First-principles data

## VSSe in No. 156, (0001) plane strained biaxially by -0.8%
DFT (LDA) results
remark: doubtful
DOS within ~0.2 eV of E_F: 0.733 states/eV per atom
max. atomic spin moment m_s: 0.000 Bohr magnetons